[SevenNet-l3i5 (machine-learned potential)] Sr4N4ClF (space group C2): heat of formation = -1.36 eV per atom
[LDA] YTa3O9 (space group Pnma) (remark: doubtful: it includes the strain energy of another functional's geometry): heat of formation = -3.44 eV per atom
[r2SCAN] CoRu2PdGe4 (space group Pm) (remark: doubtful: it includes the strain energy of another functional's geometry): heat of formation = -0.28 eV per atom
[LDA] AlHBrI (space group P-3m1): heat of formation = -0.48 eV per atom
[r2SCAN] Ga4Al3P3Sb4 (space group R3m): heat of formation = -0.30 eV per atom
[PBEsol] Ag2GeS3 (space group Cm): heat of formation = -0.12 eV per atom [measured: Ag2GeS3 (Cmc21): formation enthalpy -198 kJ/mol (298 K, EMF)]
[HSE06] Na2Mo2O7 (space group P-1): heat of formation = -2.00 eV per atom [measured: Na2Mo2O7 (Cmce): formation enthalpy -2245.1 kJ/mol (298 K)]
[r2SCAN] W2RuAg (space group P4/mmm): heat of formation = 0.47 eV per atom
[r2SCAN] ordered KAu2As0.5P0.5 (space group C2), chemically ordered, C2 (remark: doubtful: it includes the strain energy of another functional's geometry): heat of formation = -0.38 eV per atom
[r2SCAN] Ti9Al3CN2 (space group P-3m1): heat of formation = -0.93 eV per atom
[LDA] BaAu2SiS3Se (space group C2), 50% unlike-species pairs, C2 ordering (remark: doubtful: it includes the strain energy of another functional's geometry): heat of formation = -0.85 eV per atom
[PET-OMat-S (machine-learned potential)] Y4SiGeS2 (space group Cmmm): heat of formation = -1.48 eV per atom
[SCAN+rVV10] MgRuAgIn (space group P-42m) (remark: doubtful: it includes the strain energy of another functional's geometry): heat of formation = -0.10 eV per atom
[PET-OMAD-S (machine-learned potential)] CaAu2Se2 (space group P-3m1): heat of formation = -0.62 eV per atom
[MACE-MPA-0 (machine-learned potential)] Hf4Au4BiSb3 (space group Fmm2) (remark: doubtful: it includes the strain energy of another functional's geometry): heat of formation = -0.30 eV per atom
[r2SCAN] Mg3Zn4STe6 (space group R3m): heat of formation = -0.82 eV per atom
[AM05] NbV2Sb (space group Ama2) (remark: doubtful: it includes the strain energy of another functional's geometry): heat of formation = -0.25 eV per atom
[BEEF-vdW] HfTiPtS6 (space group Cm) (remark: doubtful: it includes the strain energy of another functional's geometry): heat of formation = -1.07 eV per atom
[PBEsol] LaCoZn (space group P-62m): heat of formation = -0.14 eV per atom
[SevenNet-l3i5 (machine-learned potential)] CoFeAl (space group I4mm) (remark: doubtful: it relaxed to a cell whose proportions differ from the given one's by over 8%): heat of formation = -0.35 eV per atom
[PET-OMat-S (machine-learned potential)] Ca2GeTe4 (space group P2_1/m): heat of formation = -0.83 eV per atom
[HSE06] Y2ZnIn (space group Imm2) (remark: doubtful: it includes the strain energy of another functional's geometry): heat of formation = -0.42 eV per atom
[vdW-DF-cx] Au3NO3Se (space group R3c) (remark: doubtful: it includes the strain energy of another functional's geometry): heat of formation = 0.27 eV per atom
[r2SCAN+rVV10] GePbC2 (space group P3m1): heat of formation = 0.99 eV per atom